Simulation summary

According to transition-state theory on optB88-vdW//r2SCAN+rVV10, the reaction HfCl4 → HfCl4* (between the inhibitors) at a full inhibitor layer of (dimethylamino)dimethyl(octyl)silane (bound by SiMe2(nOct)(NMe2) → SiC12H28N* + ½ H2; 1.9 per nm²), less one molecule per cell, on bare ruthenium(0001) (supercell area 1.57 nm², p_gas = 10 Pa) (remark: not checked against measurements; from a constrained structure, not a true saddle; the inhibitors move aside, over an unknown barrier; the reference layer relaxed to a lower form; the top may be a constrained point on the way into the layer; with estimated vibrations) has a log10 of net reaction events per site per second at 150 °C, disregarding competing reactions of 4.2, a log10 of net reaction events per site per second at 250 °C, disregarding competing reactions of 4.1 and a log10 of net reaction events per site per second at 350 °C, disregarding competing reactions of 4.0.